DFT results

* Ni3Mo in P6_3/mmc, no. 194: PBEsol+DMFT largest lasting magnetic moment of any d shell in the paramagnetic regime 0.261 μB, largest equal-time local magnetic moment of any d shell 1.800 μB, quasiparticle mass enhancement 1.336
* SnNbSc in P4/nmm, no. 129: PBEsol+DMFT largest lasting magnetic moment of any d shell in the paramagnetic regime 0.138 μB, largest equal-time local magnetic moment of any d shell 1.741 μB, quasiparticle mass enhancement 1.046
* L12 Pt3Fe in Pm-3m, no. 221: PBEsol+DMFT (remark: not the ground state) largest lasting magnetic moment of any d shell in the paramagnetic regime 2.922 μB, largest equal-time local magnetic moment of any d shell 3.058 μB
* Cu2Co2PtNi in P4/mmm, +1% biaxial strain in the (001) plane: PBEsol+DMFT largest lasting magnetic moment of any d shell in the paramagnetic regime 1.523 μB, largest equal-time local magnetic moment of any d shell 1.839 μB, quasiparticle mass enhancement 5.242
* RuTi3 in Fm-3m, no. 225: PBEsol+DMFT largest lasting magnetic moment of any d shell in the paramagnetic regime 0.673 μB, largest equal-time local magnetic moment of any d shell 1.771 μB, quasiparticle mass enhancement 1.389
* PdSn2 in Fm-3m: PBEsol+DMFT largest lasting magnetic moment of any d shell in the paramagnetic regime 0.000 μB, largest equal-time local magnetic moment of any d shell 0.710 μB, quasiparticle mass enhancement 1.006
* PdTe2 in P-3m1: PBEsol+DMFT largest lasting magnetic moment of any d shell in the paramagnetic regime 0.027 μB, largest equal-time local magnetic moment of any d shell 0.809 μB, quasiparticle mass enhancement 1.019
* SnMn3As in P-4m2, no. 115: PBEsol+DMFT largest lasting magnetic moment of any d shell in the paramagnetic regime 3.329 μB, largest equal-time local magnetic moment of any d shell 3.545 μB
* NbTiMn4 in F-43m, on the lattice of HfTiMn4: PBEsol+DMFT largest lasting magnetic moment of any d shell in the paramagnetic regime 0.709 μB, largest equal-time local magnetic moment of any d shell 2.130 μB, quasiparticle mass enhancement 1.665
* Ru2Mo3Cr in R-3m, no. 166: PBEsol+DMFT largest lasting magnetic moment of any d shell in the paramagnetic regime 0.221 μB, largest equal-time local magnetic moment of any d shell 1.941 μB, quasiparticle mass enhancement 1.209
* InPdSb in Fmmm, no. 69, lattice fixed to that of AgInSb: PBEsol+DMFT largest lasting magnetic moment of any d shell in the paramagnetic regime 0.000 μB, largest equal-time local magnetic moment of any d shell 0.684 μB, quasiparticle mass enhancement 1.009
* IrRuSrAs2 in I-4m2, no. 119: PBEsol+DMFT largest lasting magnetic moment of any d shell in the paramagnetic regime 0.041 μB, largest equal-time local magnetic moment of any d shell 1.448 μB, quasiparticle mass enhancement 1.045
* CuCo3 in I4/mmm, no. 139: PBEsol+DMFT largest lasting magnetic moment of any d shell in the paramagnetic regime 1.085 μB, largest equal-time local magnetic moment of any d shell 1.685 μB, quasiparticle mass enhancement 3.095
* GaNb2C MAX phase: PBEsol+DMFT largest lasting magnetic moment of any d shell in the paramagnetic regime 0.093 μB, largest equal-time local magnetic moment of any d shell 1.695 μB, quasiparticle mass enhancement 1.082
* Y2CoAl3 in Cm: PBEsol+DMFT largest lasting magnetic moment of any d shell in the paramagnetic regime 0.264 μB, largest equal-time local magnetic moment of any d shell 1.446 μB, quasiparticle mass enhancement 1.181
* ZnCoSr2O2Se2 in P3m1, no. 156, -1.5% [11-20] uniaxial strain: PBEsol+DMFT (remark: not the ground state) largest lasting magnetic moment of any d shell in the paramagnetic regime 2.836 μB, largest equal-time local magnetic moment of any d shell 2.869 μB
* IrTi3 in Fm-3m, no. 225: PBEsol+DMFT largest lasting magnetic moment of any d shell in the paramagnetic regime 0.672 μB, largest equal-time local magnetic moment of any d shell 1.780 μB, quasiparticle mass enhancement 1.411
* Au4Mo in R-3m, no. 166: PBEsol+DMFT largest lasting magnetic moment of any d shell in the paramagnetic regime 0.202 μB, largest equal-time local magnetic moment of any d shell 1.833 μB, quasiparticle mass enhancement 1.109
* BiRuLa3 in R3m, no. 160: PBEsol+DMFT largest lasting magnetic moment of any d shell in the paramagnetic regime 0.000 μB, largest equal-time local magnetic moment of any d shell 1.431 μB, quasiparticle mass enhancement 1.012
* SrPdAgGe2 in F222: PBEsol+DMFT largest lasting magnetic moment of any d shell in the paramagnetic regime 0.016 μB, largest equal-time local magnetic moment of any d shell 0.674 μB, quasiparticle mass enhancement 1.007
* NbSiSb in P4/nmm, no. 129: PBEsol+DMFT largest lasting magnetic moment of any d shell in the paramagnetic regime 0.099 μB, largest equal-time local magnetic moment of any d shell 1.715 μB, quasiparticle mass enhancement 1.065
* PdRu7 in Im-3m, no. 229: PBEsol+DMFT largest lasting magnetic moment of any d shell in the paramagnetic regime 0.582 μB, largest equal-time local magnetic moment of any d shell 1.682 μB, quasiparticle mass enhancement 1.602
* RuPtW in P4/nmm, no. 129: PBEsol+DMFT largest lasting magnetic moment of any d shell in the paramagnetic regime 0.147 μB, largest equal-time local magnetic moment of any d shell 1.588 μB, quasiparticle mass enhancement 1.125
* NiBa2Ge in R3m, no. 160: PBEsol+DMFT largest lasting magnetic moment of any d shell in the paramagnetic regime 0.079 μB, largest equal-time local magnetic moment of any d shell 0.939 μB, quasiparticle mass enhancement 1.129
* Nb3Cu2AuZn6 in Cmmm: PBEsol+DMFT largest lasting magnetic moment of any d shell in the paramagnetic regime 0.118 μB, largest equal-time local magnetic moment of any d shell 1.762 μB, quasiparticle mass enhancement 1.091
* ordered Ta0.75Nb0.25 in Fm-3m, no. 225: PBEsol+DMFT largest lasting magnetic moment of any d shell in the paramagnetic regime 0.136 μB, largest equal-time local magnetic moment of any d shell 1.733 μB, quasiparticle mass enhancement 1.030
* BaZrCo2 in P4/mmm: PBEsol+DMFT largest lasting magnetic moment of any d shell in the paramagnetic regime 0.540 μB, largest equal-time local magnetic moment of any d shell 1.484 μB, quasiparticle mass enhancement 2.030
* Hf2TiC2 in R-3m: PBEsol+DMFT largest lasting magnetic moment of any d shell in the paramagnetic regime 0.074 μB, largest equal-time local magnetic moment of any d shell 1.507 μB, quasiparticle mass enhancement 1.017
* Zn2FeMn in Fm-3m, no. 225: PBEsol+DMFT largest lasting magnetic moment of any d shell in the paramagnetic regime 3.159 μB, largest equal-time local magnetic moment of any d shell 3.353 μB
* Pd3Ga in Pm-3m: PBEsol+DMFT largest lasting magnetic moment of any d shell in the paramagnetic regime 0.053 μB, largest equal-time local magnetic moment of any d shell 0.722 μB, quasiparticle mass enhancement 1.087
* GaMn2AgSe4 in I-42m, no. 121, lattice fixed to that of AgCd2GaSe4: PBEsol+DMFT largest lasting magnetic moment of any d shell in the paramagnetic regime 4.833 μB, largest equal-time local magnetic moment of any d shell 4.851 μB
* CuAgMnSiTe4 in I-4, on the lattice of CuAgHgSiTe4: PBEsol+DMFT largest lasting magnetic moment of any d shell in the paramagnetic regime 4.842 μB, largest equal-time local magnetic moment of any d shell 4.859 μB